First-principles data

Task: estimate the r2SCAN+rVV10 result for a polar orthorhombic ZrO2(111) thin film (space group Pca2_1) with nitrogen-terminated VN(111) top and bottom electrodes shorted together (6 cation planes thick, rock-salt VN strained to fit the film, abrupt single-domain model, polarization counted from cubic fluorite, at the interface that the polarization points toward) (remark: not checked against measurements; the electrode is strained by up to 6.5%; an electrode reconstructed).
Answer: areal density of contacts from the film's Zr to the electrode's V 13.1 per nm², shortest length of contacts from the film's Zr to the electrode's V 3.02 Å and mean length of contacts from the film's Zr to the electrode's V 3.29 Å

Q: What does r2SCAN+rVV10 give for a polar orthorhombic Hf0.5Zr0.5O2(111) thin film (space group Pca2_1) with vanadium-terminated VN(111) top and bottom electrodes shorted together (6 cation planes thick, ordered alloy, rock-salt VN strained to fit the film, abrupt single-domain model, polarization counted from cubic fluorite, at the interface that the polarization points toward) (remark: not checked against measurements; the electrode is strained by up to 6.9%; an electrode reconstructed)?
A: The areal density of contacts from the film's Zr to the electrode's V is 17.7 per nm², the shortest length of contacts from the film's Zr to the electrode's V is 2.82 Å and the mean length of contacts from the film's Zr to the electrode's V is 3.33 Å.